Computed values

Crystal	Symmetry	Theory	Remark	Energy of mixing from ZrN and ZrC in the Fm-3m structure [meV/atom]
Zr8CN7	Fm-3m	PET-OMAD-S (machine-learned potential)	-	-20.87
Zr2CN	P4/mmm	rVV10	doubtful: it includes the strain energy of another functional's geometry	-49.29